Simulation summary

We ran binary-encounter-Bethe (BEB) theory on Hartree-Fock orbitals with an ωB97M-V threshold on gaseous SnCp (name: (cyclopentadienyl)tin) (remark: not checked against measurements) and found that its total electron-impact ionization cross section at the peak is 16.1 Å² and its electron energy at the ionization cross section maximum is 61 eV.

We ran r2SCAN+rVV10 on the band of the symmetric Si-Cl stretch of Cl bonded to Si (mixed with the motion of the slab's own bonds; Si-Si stretch of Si bonded to three Cl and Si; one mode per cell) at the reacting site after the step SiHCl3(g) → SiCl3* + H* (at the two atoms of one dimer (bare Si and bare Si)) on clean (2 × 1) Si(001) surface (lateral cell size 2.4 nm²) (remark: not checked against measurements; this method's intensities are noisy on Si and Ge, and weak ones by twofold or more; the product may have lower forms; less sure, as it couples to atoms that were held) and found that its IR intensity per cell from the dynamic dipole normal to the surface is 3.5 km/mol.

We ran r2SCAN on Al (space group Fm-3m) (under a constant hydrostatic tension of 2 GPa, in tension along [100], other stresses relaxed, stress and strain counted from the hydrostatic state) (remark: past the first instability in r2SCAN) and found that its σ_true at 20% tensile strain is 11.6 GPa, its σ_true at 22.5% tensile strain is 12.4 GPa, its σ_true at 25% tensile strain is 12.9 GPa, its σ_true at 27.5% tensile strain is 13.2 GPa, its σ_true at 30% tensile strain is 13.3 GPa and its σ_true at 32.5% tensile strain is 13.2 GPa.

When the reaction [C4H9S]* + MoO2Cl2 → Cl* + [C4H9S]MoO2Cl at a full inhibitor layer of butanethiol (bound by BuSH + OH* → C4H9S* + H2O; 3.3 per nm²) on amorphous HfO₂ with 6.7 OH/nm² (1.19 nm² supercell, gas pressure 10 Pa) is calculated with transition-state theory on rev-vdW-DF2//r2SCAN+rVV10 (remark: not checked against measurements; from a constrained structure, not a true saddle; in the adsorbed product the ligand only bridges to the surface; one patch of a glass that a learned potential made; the constraint may raise the top; the products lie above the transition state; the separated products may be too high; with estimated vibrations), the log₁₀ of the net reaction rate per surface site (s⁻¹) at 250 °C, side reactions ignored is 3.1, the log₁₀ of the net reaction rate per surface site (s⁻¹) at 400 °C, side reactions ignored is 2.3 and the log₁₀ of the net reaction rate per surface site (s⁻¹) at 550 °C, side reactions ignored is 1.7.

We ran rev-vdW-DF2//r2SCAN+rVV10 on Hf(NEt2)4 adsorbed on 4H-SiC(0001), with one OH on each top Si atom (adsorbed as the whole molecule, 0.56 per square nanometre) (remark: not checked against measurements; an idealized termination) and found that its adsorption energy (negative if bound) is -0.80 eV.

When a surface Ir atom (bonded to 9 Ir, and to 2 C of the adsorbate; 0.1 Å above the adsorbate-free surface's top heavy atom; one of 2 alike) beside intact adsorbed benzene on adsorbate-free Ir(111) (areal coverage of 0.98 per square nanometer) is calculated with r2SCAN ΔSCF on r2SCAN+rVV10 geometries (remark: its lab check passed, but had no case like this), the Ir 4f7/2 core-level binding energy relative to EF (calibrated against one experimental peak) is 60.63 eV, the Ir 4f7/2 BE shift from the substrate signal is -0.18 eV, the Ir 4f7/2 BE shift from the substrate line (initial-state part only) is -0.36 eV and the final-state component of the Ir 4f7/2 CLS (referenced to the substrate line) is 0.18 eV.

We ran HSE06 on r2SCAN geometries on an O atom (bonded to 1 In, 1 Ga and 2 Zn at 1.85 to 2.23 Å) in amorphous mixed oxide of indium, gallium and zinc in the atomic proportions 1:3:6 (melt-quench model no. 2, without defects) (remark: such values missed their lab check; a learned potential made the glass) and found that its nuclear quadrupole coupling constant C_Q of ¹⁷O is 4.24 MHz.

We ran LAK on r2SCAN geometries on an O atom (bonded to 1 Ga and 2 Zn; 3.74 Å from the defect) at interstitial H (charge -1; as a hydroxyl; nearest metals Ga at 2.3 Å, Ga at 2.6 Å, In at 2.9 Å, Ga at 2.9 Å and Zn at 3.0 Å) in melt-quenched amorphous InGaZnO₄ (quench rate 270 K/ps) (remark: such values missed their lab check; a learned potential made the glass; metals trap two of the electrons, and in HSE06 such forms are almost never as stable as charge +1; includes a lasting rearrangement of the glass) and found that its nuclear quadrupole coupling constant C_Q of ¹⁷O is 4.60 MHz.

When Sn at the Zr position in tetragonal zirconium oxide (at the chemical-potential limit giving the lowest formation energy, Δμ(Sn) = 0 eV, Δμ(Zr) = -5.55 eV (elemental references)) is calculated with r2SCAN with HSE06 band edges (remark: not checked against measurements), the defect formation energy at the valence band maximum (q = 0) is 0.56 eV, the defect formation energy at the valence band maximum (q = -1) is 5.41 eV, the defect formation energy at the valence band maximum (q = -2) is 9.53 eV and the energy of defect formation with the Fermi level at the gap centre is 0.56 eV.

We ran transition-state theory on optB88-vdW//r2SCAN+rVV10 on the reaction [C2H3O2]* + Ru(EtCp)2 → EtCp* + [C2H3O2]Ru(EtCp)* (Ru(EtCp)2 = bis(ethylcyclopentadienyl)ruthenium) at a full inhibitor layer of acetic acid (bound by AcOH → C2H3O2* + ½ H2; 5.6 per nm²) on clean TiN(100) (1.78 nm² supercell, gas pressure 10 Pa) (remark: not checked against measurements; from a constrained structure, not a true saddle; with estimated vibrations) and found that its log k (base 10, k in s⁻¹) for the surface reaction from the adsorbed state at 250 °C is -33.7.

When the Σ33 (225)[1-10] symmetric tilt grain boundary in fcc Ag is calculated with PBEsol + Landauer transport (remark: the same calculation in r2SCAN missed its lab check; may include another fault beside the boundary; a lower structure may exist; may depend on the cell's size; the boundary changed form in its last relaxation), the resistance–area product (RA) is 0.100 fΩ m², the mean reflection coefficient for electrons is 7.99 % and the areal Landauer conductance is 0.7984 ×10¹⁵ S/m².

When a C atom (bonded to 3 H and O) of intact adsorbed MeOH on amorphous Al₂O₃ with 7.2 OH groups/nm² (areal coverage of 0.90 per square nanometer) is calculated with r2SCAN+rVV10 (remark: one small patch, and a learned potential made the glass; the surface is metastable, as it has a lower form), the length of the shortest carbon–hydrogen bond is 1.08 Å, the length of the longest carbon–hydrogen bond is 1.09 Å, the d(C–O) is 1.45 Å and the height above the topmost non-hydrogen atom of the adsorbate-free surface is 1.0 Å.

When the Σ = 13 (320)[001] symmetrical tilt boundary in CsCl-type RhAl is calculated with PBEsol (remark: not checked against measurements), the γGB is 1.630 J/m².

We ran optB88-vdW//rev-vdW-DF2 on CH₂CC(a) → CH₂C(a) + C(a) on RuSi(110) (CsCl prototype, Ru/Si termination) (remark: not checked against measurements) and found that its ΔrE for separately adsorbed species is 0.13 eV.

We ran ωB97M-V/SMD//B3LYP-D4 with no outer waters on aqueous [Mg(NH3)(OH)(H2O)4]⁺ (octahedral, singlet) and found that its HOMO energy level (E_HOMO) is -9.854 eV, its lowest unoccupied MO energy (orbital may be spatially diffuse) is 0.483 eV, its implicit solvation energy is -360.3 kJ mol⁻¹ and its dipole moment in the center-of-mass frame is 8.47 D.

We ran PBE0-D3(BJ)//ωB97X-D3(BJ) on the gas-phase dissociative electron attachment e⁻ + Hf(MeCp)(NMe2)3 → Hf(NMe2)3 + MeCp⁻ (remark: not checked against measurements) and found that its thermochemical onset at 0 K is 2.62 eV.

When a free-standing (111) film of 4 cation layers cut from polar orthorhombic (Pca21) Hf0.5Zr0.5O2 (polar axis c, Hf and Zr in alternate planes, 1×2 cell, with 1 × (O²⁻ added on the positive face and O²⁻ taken off on the negative face) per 91 Å² cell) is calculated with LDA on r2SCAN+rVV10 geometries (remark: not checked against measurements), the surface energy per unit area (mean of both faces) is 1.54 J/m², the energy with respect to the bulk monoclinic (P21/c) phase is 588.0 meV per cation, the polymorph energy of the bulk from which the slab was cut, measured from the monoclinic (P21/c) bulk is 43.3 meV per cation, the reaction energy per pair of charges placed on the surfaces, relative to the clean slab (negative if favourable) is -0.280 eV and the vacuum level of the positively polarized surface relative to the negatively polarized surface is 0.15 eV.

We ran ωB97M-V//ωB97X-D3(BJ) on gaseous MnI(CO) (name: carbonyliodomanganese) (remark: not checked against measurements; spin-contaminated; not a one-electron transition, so may not be a spectrum's first strong band; probably a little low, as the bonds to iodine come out too short) and found that its vertical first electron affinity is 1.25 eV.

We ran rev-vdW-DF2 on Ir(EtCp)(cod) adsorbed on Si-terminated IrSi(011) (axes b < a < c) (cod: 1,5-cyclooctadiene) and found that its change in zero-point vibrational energy (ZPVE) upon adsorption is 0.02 eV, its net Bader charge of the adsorbate is 0.33 e, its ΔΦ_ads at an area of 1.57 nm² per adsorbate is -1.60 eV and its highest-frequency harmonic mode of the adsorbate is 3147 cm^-1.

We ran optB88-vdW//rev-vdW-DF2 on the elementary step *CH₃CHCH → *CH₃CCH + *H over Sc/Si-terminated ScSi(010) (lattice parameters ordered c < a < b) (remark: the same calculation in rev-vdW-DF2 missed its lab check; the program warned about an electronic state) and found that its activation barrier relative to the adsorbed reactant is 1.21 eV.

We ran scalar-relativistic r2SCAN on a free pair of neutral technetium and lutetium atoms (best candidate found for the electronic ground state) and found that its HOMO level at 0.8 Å separation is -5.89 eV, its HOMO level at 0.9 Å separation is -5.17 eV, its HOMO level at 1 Å separation is -4.65 eV, its HOMO level at 1.1 Å separation is -4.31 eV, its HOMO level at 1.2 Å separation is -4.11 eV and its HOMO level at 1.3 Å separation is -4.02 eV.

When the reaction Mo(C6H6)2* → Mo(cyclo[CCHCHCHCHCH])(C6H6)* + H* on Mo(110) precovered with 1.1 C6H6 per nm² (simulation cell of 1.75 nm² in the surface plane) is calculated with RPBE//rev-vdW-DF2 (remark: the reactant is unbound in this method, so this means little), the activation barrier relative to the adsorbed reactant is 0.84 eV.

When a cluster of 4 Mo atoms on a single layer of 1T-SnS₂ (energetically preferred flat adsorption geometry) is calculated with r2SCAN+rVV10 (remark: the flat form isn't level), the minimum Mo–Mo distance within the cluster is 2.18 Å, the nearest-neighbor distance to a surface S atom is 2.34 Å, the cluster net charge from Bader analysis is 2.58 e, the sum of the Hirshfeld spin moments of the cluster atoms is 0.0 μ_B and the E_adh, frozen free-cluster reference (positive = bound) is 7.61 eV.

We ran optB88-vdW//rev-vdW-DF2 on the surface reaction SiBrCH₃_ads → CH₃_ads + SiBr_ads on tetragonal MoSi₂(112), Si termination (remark: not checked against measurements; the surface itself rearranges) and found that its ΔrE for separately adsorbed species is -0.04 eV.